DFT results

the gas-phase dissociative ionization e⁻ + Ir(Me-amd)(cod) → Ir(Me-amd)⁺ + cod + 2 e⁻, Me-amd: N,N'-dimethylacetamidinato, cod: 1,5-cyclooctadiene by ωB97M-V//ωB97X-D3(BJ) (remark: not checked against measurements) -> thermodynamic threshold (T = 0 K) 10.90 eV
gas-phase dissociative electron attachment e⁻ + Ru(acac)2(CO) → Ru(acac)(CO)⁻ + acac, acac: acetylacetonato by B2GP-PLYP-D3(BJ)//ωB97X-D3(BJ) (remark: not checked against measurements; a ground state's spin is unsure) -> thermodynamic threshold (T = 0 K) 2.55 eV
the gas-phase dissociative ionization e⁻ + MoMeCl5 → MoCl5 + CH3⁺ + 2 e⁻ by r2SCAN-D4//ωB97X-D3(BJ) (remark: not checked against measurements) -> thermodynamic threshold (T = 0 K) 10.59 eV
gas-phase dissociative electron attachment e⁻ + MoO(OMe) → MoO + OCH3⁻ by B2GP-PLYP-D3(BJ)//ωB97X-D3(BJ) (remark: not checked against measurements) -> thermodynamic threshold (T = 0 K) 3.15 eV
dissociative electron attachment to gas-phase ReOF4 yielding ReF4⁻ + O by B2GP-PLYP-D3(BJ)//ωB97X-D3(BJ) (remark: not checked against measurements; a ground state's spin is unsure) -> thermodynamic threshold (T = 0 K) 3.43 eV
gas-phase dissociative ionization e⁻ + PtMe3(OH) → PtMe3 + OH⁺ + 2 e⁻ by r2SCAN-D4//ωB97X-D3(BJ) (remark: not checked against measurements) -> thermodynamic threshold (T = 0 K) 16.06 eV
the gas-phase dissociative electron attachment e⁻ + GeMe3(SiH3) → GeMe2(SiH3)⁻ + CH3 by r2SCAN-D4//ωB97X-D3(BJ) (remark: not checked against measurements) -> thermodynamic threshold (T = 0 K) 1.46 eV
gas-phase ion-pair formation e⁻ + SnCl2(NMe2)2 → SnCl2(NMe2)⁻ + NMe2⁺ + e⁻ by PBE0-D3(BJ)//ωB97X-D3(BJ) (remark: not checked against measurements; a ground state's spin is unsure; the ion is taken intact, though it has a lower isomer) -> thermodynamic threshold (T = 0 K) 7.67 eV
gas-phase ion-pair formation e⁻ + Si(NMe2)2(OEt) → Si(NMe2)(OEt)⁺ + NMe2⁻ + e⁻ by ωB97M-V//ωB97X-D3(BJ) (remark: not checked against measurements) -> thermodynamic threshold (T = 0 K) 9.28 eV
the gas-phase dissociative ionization e⁻ + ZrCp2Me2 → ZrCp2Me + CH3⁺ + 2 e⁻ by PBE0-D3(BJ)//ωB97X-D3(BJ) (remark: not checked against measurements) -> thermodynamic threshold (T = 0 K) 12.51 eV
gas-phase dissociative ionization e⁻ + Ta(O)H(OiPr)2 → TaO(OiPr)2⁺ + H + 2 e⁻ by PBE0-D3(BJ)//ωB97X-D3(BJ) (remark: not checked against measurements) -> thermodynamic threshold (T = 0 K) 10.33 eV
process e⁻ + HfCl(NH2)3 → HfCl(NH2)2⁻ + NH2 (DEA, gas phase) by r2SCAN-D4//ωB97X-D3(BJ) (remark: not checked against measurements) -> thermodynamic threshold (T = 0 K) 4.03 eV
the gas-phase dissociative electron attachment e⁻ + GeCl2(OMe) → GeCl2 + OCH3⁻ by PBE0-D3(BJ)//ωB97X-D3(BJ) (remark: not checked against measurements) -> thermodynamic threshold (T = 0 K) 0.24 eV
gas-phase dissociative ionization e⁻ + GaMe(NMe2) → GaMe + NMe2⁺ + 2 e⁻ by r2SCAN-D4//ωB97X-D3(BJ) (remark: not checked against measurements; a ground state's spin is unsure; the ion is taken intact, though it has a lower isomer) -> thermodynamic threshold (T = 0 K) 10.20 eV
appearance of Br⁺ from gaseous RuBr2(CO) under electron impact (co-products: RuBr(CO) + 2 e⁻) by B2GP-PLYP-D3(BJ)//ωB97X-D3(BJ) (remark: not checked against measurements; a ground state's spin is unsure) -> thermodynamic threshold (T = 0 K) 14.58 eV
gas-phase negative-ion formation process SiN + e⁻ → N + Si⁻, parent molecule: silicon mononitride by B2GP-PLYP-D3(BJ)//ωB97X-D3(BJ) (remark: not checked against measurements) -> thermodynamic threshold (T = 0 K) 3.02 eV
polar dissociation of an isolated IrO2Cl2 molecule to IrOCl2⁺ and O⁻ by electron impact by B2GP-PLYP-D3(BJ)//ωB97X-D3(BJ) (remark: not checked against measurements; spin-contaminated) -> thermodynamic threshold (T = 0 K) 11.15 eV
gas-phase dissociative ionization e⁻ + TiCl3(SMe) → TiCl2(SMe)⁺ (rearranged) + Cl + 2 e⁻ by CCSD(T)//ωB97X-D3(BJ) (remark: not checked against measurements; some of this molecule's thresholds have a large triples correction) -> thermodynamic threshold (T = 0 K) 12.17 eV
gas-phase electron–BH2(OH2) collision process yielding the BH(OH2)⁺ fragment ion, a neutral H atom and 2 free electrons by B2GP-PLYP-D3(BJ)//ωB97X-D3(BJ) (remark: not checked against measurements; the neutral has a lower form) -> thermodynamic threshold (T = 0 K) 10.26 eV
gas-phase dissociative electron attachment e⁻ + MoO2Cl(NEtMe) → MoO2Cl + NEtMe⁻ by ωB97M-V//ωB97X-D3(BJ) (remark: not checked against measurements) -> thermodynamic threshold (T = 0 K) 2.97 eV
the gas-phase dissociative electron attachment e⁻ + AlH2(NHMe) → AlH2 + NHMe⁻ by B2GP-PLYP-D3(BJ)//ωB97X-D3(BJ) (remark: not checked against measurements) -> thermodynamic threshold (T = 0 K) 3.97 eV
gas-phase dissociative ionization e⁻ + Ru(CO)4(CNMe) → Ru(CO)3(CNMe) + CO⁺ + 2 e⁻, CNMe: methyl isocyanide by r2SCAN-D4//ωB97X-D3(BJ) (remark: not checked against measurements) -> thermodynamic threshold (T = 0 K) 15.33 eV
appearance of Br⁺ from gaseous AlBrI under electron impact (co-products: AlI + 2 e⁻) by ωB97M-V//ωB97X-D3(BJ) (remark: not checked against measurements) -> thermodynamic threshold (T = 0 K) 13.92 eV
reaction HNO(g) + e⁻ → NH(g) + O⁻(g) by r2SCAN-D4//ωB97X-D3(BJ) (remark: not checked against measurements) -> thermodynamic threshold (T = 0 K) 3.43 eV
gas-phase electron–AsOBr2 collision process yielding the AsBr2⁺ fragment ion, a neutral O atom and 2 free electrons by r2SCAN-D4//ωB97X-D3(BJ) (remark: not checked against measurements) -> thermodynamic threshold (T = 0 K) 11.96 eV
the gas-phase ion-pair formation e⁻ + InMe(OiPr) → InMe⁻ + OiPr⁺ (rearranged) + e⁻ by r2SCAN-D4//ωB97X-D3(BJ) (remark: not checked against measurements) -> thermodynamic threshold (T = 0 K) 7.38 eV
the gas-phase ion-pair formation e⁻ + nHexNH2 → CH3CH2CH2CH2CH2CH2NH⁺ (rearranged) + H⁻ + e⁻, parent molecule: hexylamine by B2GP-PLYP-D3(BJ)//ωB97X-D3(BJ) (remark: not checked against measurements) -> thermodynamic threshold (T = 0 K) 8.72 eV
the gas-phase dissociative electron attachment e⁻ + GaMe(NH2)2 → GaMe(NH2) + NH2⁻ by B2GP-PLYP-D3(BJ)//ωB97X-D3(BJ) (remark: not checked against measurements) -> thermodynamic threshold (T = 0 K) 3.23 eV
gas-phase electron–AlHI2 collision process yielding the AlI2⁺ fragment ion, a neutral H atom and 2 free electrons by CCSD(T)//ωB97X-D3(BJ) (remark: not checked against measurements) -> thermodynamic threshold (T = 0 K) 10.56 eV
the gas-phase dissociative electron attachment e⁻ + RuOBr4 → RuBr4⁻ + O by ωB97M-V//ωB97X-D3(BJ) (remark: not checked against measurements; unsure, as CCSD(T) disagrees; a ground state's spin is unsure) -> thermodynamic threshold (T = 0 K) -1.06 eV
gas-phase dissociative ionization e⁻ + FeMe → Fe + CH3⁺ + 2 e⁻ by r2SCAN-D4//ωB97X-D3(BJ) (remark: not checked against measurements) -> thermodynamic threshold (T = 0 K) 12.26 eV
the gas-phase dissociative electron attachment e⁻ + GaMe(NEt2) → Ga(NEt2) + CH3⁻ by ωB97M-V//ωB97X-D3(BJ) (remark: not checked against measurements) -> thermodynamic threshold (T = 0 K) 1.00 eV